compound  symmetry  case  functional  remark  result  expt.
CuRu$_3$Y$_2$  R$\bar{3}$m, no. 166  -  DFT (LDA)  doubtful: it includes the strain energy of another functional's geometry  formation energy -0.24 eV/atom  -
Ti$_5$Si  R32, no. 155  at a pressure of 7.5 GPa  DFT-r2SCAN  -  density of states within about 0.2 eV of the Fermi level 0.770 states/eV per atom  -
Zr3Sc3Rh4In6  Amm2  -  DFT-r2SCAN  -  longest distance from Sc to its first shell of neighbours 3.333 Å  -
O  Cmcm, no. 63  starting from the P$\bar{1}$ structure  r2SCAN+D3(BJ)  -  shear modulus (Hill average) 6.04 GPa; Young's modulus (Hill average) 16.08 GPa; energy relative to the Cmcm structure 0.00 meV/atom; Poisson's ratio (Hill average) 0.331  -
GaSbSe$_2$Te  P3m1, no. 156  -  HSE06+D3(BJ)  -  volume 24.3 Å³/atom  -
MoTiV$_2$S$_8$  Pmm2, no. 25  -  r2SCAN+D3(BJ)  -  magnetic moment 0.14 μB/atom  -
Sc$_2$CdS$_4$  R$\bar{3}$m, no. 166  -  SCAN0  -  calculated band gap 3.93 eV  Sc2CdS4 (spinel, Fd-3m): optical gap 2.3 eV (optical absorption)
C$_{10}$H$_{14}$O$_4$Pt  P$\bar{1}$, no. 2  at a pressure of 2 GPa  HSE06+D3(BJ)  -  calculated band gap 3.49 eV  -
TiAl$_2$BaO$_6$  R$\bar{3}$, no. 148  R$\bar{3}$ ordering, 33% unlike pairs  DFT-PBEsol  -  volume 13.7 Å³/atom  -
SnBa$_3$F$_2$  Cmcm, no. 63  at a pressure of 1 GPa  DFT-r2SCAN  -  lattice constant a 10.00 Å; lattice constant b 13.27 Å; lattice constant c 5.806 Å; density 4.902 g/cm³; mean distance to the nearest neighbour 2.777 Å; mean distance from the Ba site to its first shell of neighbours 2.596 Å  -
IrTl2AsO8  Cmmm  -  DFT-r2SCAN  -  formation energy -0.89 eV/atom  -
InNa$_3$Cl$_6$  R$\bar{3}$, no. 148  -  DFT-PBEsol  -  formation energy -1.58 eV/atom  -